## Pt3S2Se2Te2 (C2/m)
BEEF-vdW results
remark: doubtful: it includes the strain energy of another functional's geometry
formation enthalpy: -0.29 eV atom⁻¹

## Y4Ag2ZnAl (R-3m), (10-10) face, t_film = 7.3 Å
HISS results
remark: doubtful: it includes the strain energy of another functional's geometry
specific surface energy: 1.30 J/m^2